DFT results

DFT-HSE06 predicts that B<sub>7</sub>N<sub>4</sub>As<sub>3</sub> (No. 119) (same cell size and shape as B<sub>7</sub>N<sub>4</sub>P<sub>3</sub>) has a calculated minimum direct band gap of 0.513 eV.

RS-DDH gives In2GaAl2P5 (I-4m2) (+1.5% shear strain between [110] and [001]) a calculated minimum direct band gap of 2.183 eV.

DFT-HSE06 gives ordered In<sub>0.6</sub>Al<sub>0.4</sub>As (No. 160) (+1.5% [0001] uniaxial strain) a calculated minimum direct band gap of 0.888 eV, a strain energy of 2.050 meV/atom and a longitudinal stress in uniaxial tension (+) or compression (−) of 1.672 GPa.

rVV10 predicts that trigonal GeSb<sub>4</sub>Te<sub>7</sub> (-0.75% [11-20] uniaxial strain) (remark: doubtful: the gap is so narrow that the bands may be crossed or inverted) has a calculated minimum direct band gap of 0.144 eV.

HISS gives ordered Zn<sub>0.2</sub>Hg<sub>0.8</sub>Te (No. 160) a calculated minimum direct band gap of 0.548 eV.

DFT (LDA) gives NaBeSb (No. 187) (remark: doubtful: the gap is so narrow that the bands may be crossed or inverted) a calculated minimum direct band gap of 1.396 eV.

DFT-HSE06 gives CsKS (R-3m) a calculated minimum direct band gap of 3.248 eV.

DFT-HSE06 predicts that Ag<sub>2</sub>PbSiTe<sub>4</sub> (No. 121) (same cell size and shape as Ag<sub>2</sub>CdSiTe<sub>4</sub>) has a calculated minimum direct band gap of 1.394 eV.

r²SCANh predicts that Ge<sub>2</sub>Si (No. 164) has a calculated minimum direct band gap of 1.236 eV.

r²SCAN0 predicts that MgGa<sub>2</sub>O<sub>4</sub> (No. 63) has a calculated minimum direct band gap of 6.395 eV.

SOGGA11-X predicts that LiBaAs (No. 194) has a calculated minimum direct band gap of 3.014 eV.

DFT-HSE06 predicts that chalcopyrite CuGaTe<sub>2</sub> (+2% [100] uniaxial strain) has a calculated minimum direct band gap of 1.282 eV, a strain energy of 1.651 meV/atom and a longitudinal stress in uniaxial tension (+) or compression (−) of 0.973 GPa. Experiment gives unstrained CuGaTe2 (chalcopyrite, I-42d) a band gap of 1.23 eV.

HSE06+D3(BJ) gives Bi<sub>4</sub>Te<sub>4</sub>I<sub>3</sub>Cl (No. 8) a calculated minimum direct band gap of 1.689 eV.

DFT-HSE06 gives LiTaPtHg (F-43m) (on the lattice of LiTaPtZn) a calculated minimum direct band gap of 1.716 eV.

DFT-HSE06 predicts that CsPbBr<sub>3</sub> (No. 63) (+3.6% biaxial (010) strain at constant perpendicular cell length) has a calculated minimum direct band gap of 3.683 eV.

DFT-HSE06 predicts that Na<sub>2</sub>In<sub>3</sub>Br<sub>5</sub> (No. 12) has a calculated minimum direct band gap of 2.525 eV.

evGW@r²SCAN gives Ga<sub>4</sub>GeAs<sub>2</sub>Se (No. 121) a calculated minimum direct band gap of 1.575 eV.

PBEsol0 gives ScYO<sub>3</sub> (No. 148) a calculated minimum direct band gap of 7.011 eV.

DFT-HSE06 gives BeCdGeS3O (P1) (-2% biaxial strain in the (010) plane) a calculated minimum direct band gap of 3.131 eV.

DFT-r2SCAN gives LaAg<sub>5</sub>F<sub>8</sub> (No. 119) a calculated minimum direct band gap of 1.486 eV.

MN12-L gives B1 MgSe (+1.5% isotropic strain within the (110) plane) a calculated minimum direct band gap of 3.933 eV. When unstrained MgSe (zincblende, F-43m) is measured, the band gap is 4.0 eV.

rVV10 gives Bi<sub>2</sub>Ti<sub>4</sub>O<sub>11</sub> (No. 12) a calculated minimum direct band gap of 2.556 eV.

MS2 predicts that ScSb<sub>3</sub>STe<sub>5</sub> (No. 160) has a calculated minimum direct band gap of 0.441 eV.

evGW@r²SCAN gives cassiterite (SnO<sub>2</sub>) a calculated minimum direct band gap of 3.653 eV. Experimentally, it has a band gap of 3.62 eV (300 K).